Calculated properties

According to DFT (r2SCAN), an O atom (bonded to 4 In; 3.22 Å from the defect) at an O vacancy with one H 2.6 Å away (charge -1; as H on metal; the missing O was bonded to 1 In, 1 Ga and 2 Zn; the metals nearest to the vacant site are Ga at 1.6 Å, In at 1.7 Å, Zn at 2.2 Å, Zn at 2.3 Å and Zn at 3.6 Å) in In-Ga-Zn oxide (amorphous, 2:1:1 metal atomic ratio) (remark: not checked against measurements; a learned potential made the glass; metals trap two of the electrons, and in HSE06 such forms are almost never as stable as charge +1; without the cell's charged background, about 0.2 eV higher per unit of positive charge; with the core hole its sign may differ) has an O 1s XPS binding energy shift (initial-state approximation) referenced to the mean of all O sites in the defect-free film of 0.06 eV and an initial-state O 1s core-level shift (CLS) from the same atom's binding energy in the pristine structure of 0.03 eV.
According to DFT (r2SCAN), an O atom (bonded to 4 In; 3.89 Å from the defect) at an O vacancy with one H 3.2 Å away (charge -1; as H on metal; the missing O was bonded to 4 In; the metals nearest to the vacant site are In at 1.8 Å, In at 1.8 Å, In at 2.4 Å, In at 3.8 Å and In at 3.8 Å) in amorphous In-Ga oxide (In:Ga = 3:1) (remark: not checked against measurements; a learned potential made the glass; metals trap two of the electrons, and in HSE06 such forms are almost never as stable as charge +1; without the cell's charged background, about 0.2 eV higher per unit of positive charge; with the core hole its sign may differ) has an O 1s XPS binding energy shift (initial-state approximation) referenced to the mean of all O sites in the defect-free film of -0.09 eV and an initial-state O 1s core-level shift (CLS) from the same atom's binding energy in the pristine structure of -0.31 eV.
At the DFT (r2SCAN) level, an O atom (bonded to 1 In and 3 Zn; 2.79 Å from the defect) at an O vacancy holding one H (charge -1; as H on metal; the missing O was bonded to 2 In and 1 Zn; nearest metals Zn at 1.9 Å, In at 2.1 Å, In at 2.2 Å, Zn at 2.6 Å and Zn at 2.9 Å) in amorphous In-Zn oxide (In:Zn = 1:3) (remark: not checked against measurements; a learned potential made the glass; it may ionize in a larger cell; metals trap two of the electrons, and in HSE06 such forms are almost never as stable as charge +1; without the cell's charged background, about 0.2 eV higher per unit of positive charge; with the core hole its sign may differ) shows an O 1s XPS binding energy shift (initial-state approximation) referenced to the mean of all O sites in the defect-free film of -0.06 eV and an initial-state O 1s core-level shift (CLS) from the same atom's binding energy in the pristine structure of -0.08 eV.
According to DFT (r2SCAN), an O atom (bonded to 1 Ga and 3 Zn; 3.24 Å from the defect) at an O vacancy holding one H (charge +1; as H on metal; the missing O was bonded to 1 Ga and 3 Zn; nearest metals Ga at 1.8 Å, Zn at 2.3 Å, Zn at 2.4 Å, Zn at 2.5 Å and Zn at 3.6 Å) in amorphous Ga-Zn oxide (Ga:Zn = 1:2) (remark: not checked against measurements; a learned potential made the glass; without the cell's charged background, about 0.2 eV higher per unit of positive charge; with the core hole its sign may differ) has an O 1s XPS binding energy shift (initial-state approximation) referenced to the mean of all O sites in the defect-free film of 0.53 eV and an initial-state O 1s core-level shift (CLS) from the same atom's binding energy in the pristine structure of 0.30 eV.
According to DFT (r2SCAN), an O atom (bonded to 3 In and 1 Zn; 2.86 Å from the defect) at an O vacancy (charge 0; the missing O was bonded to 1 In, 1 Ga and 1 Zn; nearest metals In at 1.8 Å, Ga at 2.5 Å, Zn at 2.6 Å, Zn at 2.7 Å and In at 3.3 Å) in amorphous In-Ga-Zn oxide (In:Ga:Zn = 3:2:1) (remark: not checked against measurements; a learned potential made the glass; it may ionize in a larger cell; with the core hole its sign may differ) has an O 1s XPS binding energy shift (initial-state approximation) referenced to the mean of all O sites in the defect-free film of -0.21 eV and an initial-state O 1s core-level shift (CLS) from the same atom's binding energy in the pristine structure of 0.12 eV.
At the DFT (r2SCAN) level, an O atom (bonded to 3 In and 1 Zn; 3.08 Å from the defect) at an O vacancy (charge 0; the missing O was bonded to 1 In and 2 Zn; nearest metals Zn at 1.6 Å, Zn at 1.6 Å, In at 2.1 Å, Zn at 2.8 Å and In at 3.0 Å) in In-Ga-Zn oxide (amorphous, 1:1:2 metal atomic ratio) (remark: not checked against measurements; a learned potential made the glass; with the core hole its sign may differ) shows an O 1s XPS binding energy shift (initial-state approximation) referenced to the mean of all O sites in the defect-free film of -0.27 eV and an initial-state O 1s core-level shift (CLS) from the same atom's binding energy in the pristine structure of -0.03 eV.
According to DFT (r2SCAN), an O atom (of a hydroxyl; neighbours Ga at 1.99 Å (which has 5 O), Ga at 2.01 Å (6 O), In at 2.31 Å (6 O); H at 1.022 Å; 1.02 Å from the defect) at interstitial H (charge +1; as a hydroxyl; nearest metals Ga at 2.4 Å, Ga at 2.4 Å, Ga at 2.4 Å, In at 2.8 Å and In at 2.9 Å) in amorphous In-Ga mixed oxide with a molar In-to-Ga ratio of 2:1 (remark: not checked against measurements; a learned potential made the glass; without the cell's charged background, about 0.2 eV higher per unit of positive charge; with the core hole its sign may differ) has an O 1s XPS binding energy shift (initial-state approximation) referenced to the mean of all O sites in the defect-free film of 0.76 eV and an initial-state O 1s core-level shift (CLS) from the same atom's binding energy in the pristine structure of 1.32 eV.
At the DFT (r2SCAN) level, an O atom (bonded to 2 In and 2 Zn; 3.61 Å from the defect) at an O vacancy holding one H (charge -1; as H on metal; the missing O was bonded to 2 In and 1 Zn; nearest metals In at 1.7 Å, Zn at 1.8 Å, In at 2.6 Å, Zn at 2.8 Å and In at 3.0 Å) in amorphous In-Zn oxide (In:Zn = 1:5) (remark: not checked against measurements; a learned potential made the glass; it may ionize in a larger cell; metals trap two of the electrons, and in HSE06 such forms are almost never as stable as charge +1; without the cell's charged background, about 0.2 eV higher per unit of positive charge; with the core hole its sign may differ) shows an O 1s XPS binding energy shift (initial-state approximation) referenced to the mean of all O sites in the defect-free film of 0.03 eV and an initial-state O 1s core-level shift (CLS) from the same atom's binding energy in the pristine structure of -0.10 eV.
At the DFT (r2SCAN) level, an O atom (bonded to 1 In, 1 Ga and 1 Zn; 3.13 Å from the defect) at an O vacancy holding two H (charge +2; as one H on metal and a hydroxyl; the missing O was bonded to 2 In, 1 Ga and 1 Zn; nearest metals Zn at 2.0 Å, In at 2.2 Å, In at 2.3 Å, Ga at 2.5 Å and In at 3.4 Å) in amorphous In-Ga-Zn oxide (In:Ga:Zn = 1:2:1) (remark: not checked against measurements; a learned potential made the glass; without the cell's charged background, about 0.2 eV higher per unit of positive charge; with the core hole its sign may differ) shows an O 1s XPS binding energy shift (initial-state approximation) referenced to the mean of all O sites in the defect-free film of -0.21 eV and an initial-state O 1s core-level shift (CLS) from the same atom's binding energy in the pristine structure of 0.06 eV.
According to DFT (r2SCAN), an O atom (bonded to 3 In and 1 Zn; 2.78 Å from the defect) at an O vacancy with one H 3.4 Å away (charge -1; as H on metal; the missing O was bonded to 3 In and 1 Ga; the metals nearest to the vacant site are Ga at 1.5 Å, Zn at 1.9 Å, Ga at 2.2 Å, Zn at 3.2 Å and Ga at 3.3 Å) in amorphous InGaZnO4 (remark: not checked against measurements; a learned potential made the glass; metals trap two of the electrons, and in HSE06 such forms are almost never as stable as charge +1; without the cell's charged background, about 0.2 eV higher per unit of positive charge; with the core hole its sign may differ) has an O 1s XPS binding energy shift (initial-state approximation) referenced to the mean of all O sites in the defect-free film of 0.38 eV and an initial-state O 1s core-level shift (CLS) from the same atom's binding energy in the pristine structure of 0.26 eV.
At the DFT (r2SCAN) level, an O atom (bonded to 1 In, 1 Ga and 1 Zn; 2.94 Å from the defect) at interstitial H (charge -1; as H on metal; nearest metals Zn at 1.7 Å, Zn at 1.7 Å, Zn at 3.1 Å, Zn at 3.1 Å and Zn at 3.3 Å) in amorphous In-Ga-Zn oxide (In:Ga:Zn = 1:3:6) (remark: not checked against measurements; a learned potential made the glass; usually not the lowest form at this charge; without the cell's charged background, about 0.2 eV higher per unit of positive charge; with the core hole its sign may differ) shows an O 1s XPS binding energy shift (initial-state approximation) referenced to the mean of all O sites in the defect-free film of -0.38 eV and an initial-state O 1s core-level shift (CLS) from the same atom's binding energy in the pristine structure of -0.02 eV.
At the DFT (r2SCAN) level, an O atom (bonded to 1 In and 2 Ga; 3.68 Å from the defect) at interstitial H (charge +1; as a hydroxyl; nearest metals Ga at 2.4 Å, Ga at 2.5 Å, Ga at 3.2 Å, Ga at 3.2 Å and In at 3.5 Å) in In-Ga-Zn oxide (amorphous, 2:3:1 metal atomic ratio) (remark: not checked against measurements; a learned potential made the glass; includes a lasting rearrangement of the glass; without the cell's charged background, about 0.2 eV higher per unit of positive charge; with the core hole its sign may differ) shows an O 1s XPS binding energy shift (initial-state approximation) referenced to the mean of all O sites in the defect-free film of -0.09 eV and an initial-state O 1s core-level shift (CLS) from the same atom's binding energy in the pristine structure of 0.17 eV.
According to DFT (r2SCAN), an O atom (bonded to 3 Ga; 2.98 Å from the defect) at an O vacancy (charge +2; the missing O was bonded to 3 Ga; nearest metals Ga at 1.6 Å, Ga at 2.1 Å, Ga at 2.2 Å, Ga at 3.1 Å and Ga at 3.3 Å) in glassy Ga2O3 (remark: not checked against measurements; a learned potential made the glass; includes a lasting rearrangement of the glass; without the cell's charged background, about 0.2 eV higher per unit of positive charge; with the core hole its sign may differ) has an O 1s XPS binding energy shift (initial-state approximation) referenced to the mean of all O sites in the defect-free film of -0.15 eV and an initial-state O 1s core-level shift (CLS) from the same atom's binding energy in the pristine structure of 0.39 eV.
According to DFT (r2SCAN), an O atom (bonded to 2 In and 1 Zn; 2.55 Å from the defect) at an O vacancy holding two H (charge 0; as two H on metals; the missing O was bonded to 3 In and 1 Zn; nearest metals In at 2.0 Å, In at 2.1 Å, In at 2.4 Å, Zn at 2.7 Å and In at 3.3 Å) in amorphous In-Zn mixed oxide with a molar In-to-Zn ratio of 2:1 (remark: not checked against measurements; a learned potential made the glass; with the core hole its sign may differ) has an O 1s XPS binding energy shift (initial-state approximation) referenced to the mean of all O sites in the defect-free film of -0.58 eV and an initial-state O 1s core-level shift (CLS) from the same atom's binding energy in the pristine structure of 0.12 eV.
According to DFT (r2SCAN), an O atom (bonded to 4 In; 3.13 Å from the defect) at interstitial H (charge -1; as a hydroxyl; nearest metals In at 2.3 Å, In at 2.6 Å, In at 2.7 Å, In at 2.9 Å and In at 3.0 Å) in amorphous In2O3 (remark: not checked against measurements; a learned potential made the glass; metals trap two of the electrons, and in HSE06 such forms are almost never as stable as charge +1; includes a lasting rearrangement of the glass; without the cell's charged background, about 0.2 eV higher per unit of positive charge; with the core hole its sign may differ) has an O 1s XPS binding energy shift (initial-state approximation) referenced to the mean of all O sites in the defect-free film of 0.09 eV and an initial-state O 1s core-level shift (CLS) from the same atom's binding energy in the pristine structure of 0.25 eV.
According to DFT (r2SCAN), an O atom (bonded to 1 In and 3 Zn; 2.75 Å from the defect) at an O vacancy holding one H (charge -1; as H on metal; the missing O was bonded to 3 In and 1 Zn; nearest metals In at 2.0 Å, In at 2.1 Å, Zn at 2.4 Å, Zn at 3.2 Å and Zn at 3.2 Å) in In-Ga-Zn oxide (amorphous, 2:1:3 metal atomic ratio) (remark: not checked against measurements; a learned potential made the glass; it may ionize in a larger cell; metals trap two of the electrons, and in HSE06 such forms are almost never as stable as charge +1; includes a lasting rearrangement of the glass; without the cell's charged background, about 0.2 eV higher per unit of positive charge; with the core hole its sign may differ) has an O 1s XPS binding energy shift (initial-state approximation) referenced to the mean of all O sites in the defect-free film of 0.10 eV and an initial-state O 1s core-level shift (CLS) from the same atom's binding energy in the pristine structure of -0.05 eV.
At the DFT (r2SCAN) level, an O atom (bonded to 2 Ga and 1 Zn; 3.44 Å from the defect) at interstitial H (charge -1; as a hydroxyl; nearest metals Zn at 2.5 Å, Ga at 2.5 Å, Ga at 2.6 Å, Ga at 2.6 Å and Ga at 2.8 Å) in amorphous Ga-Zn oxide (Ga:Zn = 5:1) (remark: not checked against measurements; a learned potential made the glass; metals trap two of the electrons; without the cell's charged background, about 0.2 eV higher per unit of positive charge; with the core hole its sign may differ) shows an O 1s XPS binding energy shift (initial-state approximation) referenced to the mean of all O sites in the defect-free film of -0.46 eV and an initial-state O 1s core-level shift (CLS) from the same atom's binding energy in the pristine structure of 0.05 eV.
At the DFT (r2SCAN) level, an O atom (bonded to 3 In and 1 Zn; 3.69 Å from the defect) at an O vacancy with one H 3.6 Å away (charge -1; as H on metal; the missing O was bonded to 3 In and 1 Zn; the metals nearest to the vacant site are In at 1.7 Å, In at 2.0 Å, In at 2.3 Å, In at 3.5 Å and In at 3.9 Å) in amorphous In-Ga-Zn oxide (In:Ga:Zn = 10:1:1) (remark: not checked against measurements; a learned potential made the glass; it may ionize in a larger cell; metals trap two of the electrons, and in HSE06 such forms are almost never as stable as charge +1; without the cell's charged background, about 0.2 eV higher per unit of positive charge; with the core hole its sign may differ) shows an O 1s XPS binding energy shift (initial-state approximation) referenced to the mean of all O sites in the defect-free film of 0.28 eV and an initial-state O 1s core-level shift (CLS) from the same atom's binding energy in the pristine structure of 0.10 eV.
At the DFT (r2SCAN) level, an O atom (bonded to 3 Ga; 3.03 Å from the defect) at an O vacancy holding two H (charge +2; as one H on metal and a hydroxyl; the missing O was bonded to 2 Ga and 1 Zn; nearest metals Ga at 1.8 Å, Ga at 1.9 Å, Zn at 3.2 Å, Ga at 3.4 Å and Ga at 3.5 Å) in amorphous Ga-Zn mixed oxide with a molar Ga-to-Zn ratio of 2:1 (remark: not checked against measurements; a learned potential made the glass; without the cell's charged background, about 0.2 eV higher per unit of positive charge; with the core hole its sign may differ) shows an O 1s XPS binding energy shift (initial-state approximation) referenced to the mean of all O sites in the defect-free film of 0.17 eV and an initial-state O 1s core-level shift (CLS) from the same atom's binding energy in the pristine structure of 0.20 eV.
According to DFT (r2SCAN), an O atom (bonded to 1 In, 1 Ga and 1 Zn; 2.79 Å from the defect) at an O vacancy (charge +2; the missing O was bonded to 2 In and 1 Ga; nearest metals Ga at 2.0 Å, In at 2.4 Å, In at 2.4 Å, Zn at 3.1 Å and Ga at 3.3 Å) in In-Ga-Zn oxide (amorphous, 2:1:2 metal atomic ratio) (remark: not checked against measurements; a learned potential made the glass; without the cell's charged background, about 0.2 eV higher per unit of positive charge; with the core hole its sign may differ) has an O 1s XPS binding energy shift (initial-state approximation) referenced to the mean of all O sites in the defect-free film of 0.37 eV and an initial-state O 1s core-level shift (CLS) from the same atom's binding energy in the pristine structure of 0.58 eV.
According to DFT (r2SCAN), an O atom (bonded to 3 In and 1 Zn; 2.79 Å from the defect) at an O vacancy (charge 0; the missing O was bonded to 4 In; nearest metals In at 2.0 Å, In at 2.1 Å, In at 2.2 Å, In at 2.6 Å and Ga at 3.5 Å) in In-Ga-Zn oxide (amorphous, 3:1:2 metal atomic ratio) (remark: not checked against measurements; a learned potential made the glass; includes a lasting rearrangement of the glass; with the core hole its sign may differ) has an O 1s XPS binding energy shift (initial-state approximation) referenced to the mean of all O sites in the defect-free film of 0.11 eV and an initial-state O 1s core-level shift (CLS) from the same atom's binding energy in the pristine structure of 0.22 eV.
According to DFT (r2SCAN), an O atom (bonded to 2 Ga and 1 Zn; 2.37 Å from the defect) at interstitial H (charge -1; as a hydroxyl; nearest metals Ga at 2.4 Å, Ga at 2.6 Å, Zn at 2.7 Å, Ga at 2.8 Å and In at 3.0 Å) in In-Ga-Zn oxide (amorphous, 1:4:1 metal atomic ratio) (remark: not checked against measurements; a learned potential made the glass; it may ionize in a larger cell; metals trap two of the electrons, and in HSE06 such forms are almost never as stable as charge +1; without the cell's charged background, about 0.2 eV higher per unit of positive charge; with the core hole its sign may differ) has an O 1s XPS binding energy shift (initial-state approximation) referenced to the mean of all O sites in the defect-free film of -0.43 eV and an initial-state O 1s core-level shift (CLS) from the same atom's binding energy in the pristine structure of -0.53 eV.
According to DFT (r2SCAN), an O atom (bonded to 1 In and 2 Ga; 3.36 Å from the defect) at an O vacancy holding one H (charge -1; as H on metal; the missing O was bonded to 1 In and 2 Ga; nearest metals Ga at 1.6 Å, In at 1.7 Å, Ga at 2.1 Å, Ga at 3.2 Å and Ga at 3.8 Å) in amorphous In-Ga oxide (In:Ga = 1:2) (remark: not checked against measurements; a learned potential made the glass; metals trap two of the electrons, and in HSE06 such forms are almost never as stable as charge +1; without the cell's charged background, about 0.2 eV higher per unit of positive charge; with the core hole its sign may differ) has an O 1s XPS binding energy shift (initial-state approximation) referenced to the mean of all O sites in the defect-free film of 0.03 eV and an initial-state O 1s core-level shift (CLS) from the same atom's binding energy in the pristine structure of -0.09 eV.
According to DFT (r2SCAN), an O atom (neighbours Ga at 1.79 Å (which has 4 O), Zn at 1.90 Å (4 O), Zn at 1.90 Å (4 O); 3.62 Å from the defect) at an O vacancy holding one H (charge -1; as H on metal; the missing O was bonded to 1 In, 1 Ga and 1 Zn; nearest metals Ga at 1.8 Å, Zn at 2.5 Å, In at 2.6 Å, Zn at 3.0 Å and In at 3.5 Å) in amorphous In-Ga-Zn oxide (In:Ga:Zn = 4:2:3) (remark: not checked against measurements; a learned potential made the glass; it may ionize in a larger cell; metals trap two of the electrons, and in HSE06 such forms are almost never as stable as charge +1; without the cell's charged background, about 0.2 eV higher per unit of positive charge; with the core hole its sign may differ) has an O 1s XPS binding energy shift (initial-state approximation) referenced to the mean of all O sites in the defect-free film of -0.66 eV and an initial-state O 1s core-level shift (CLS) from the same atom's binding energy in the pristine structure of 0.28 eV.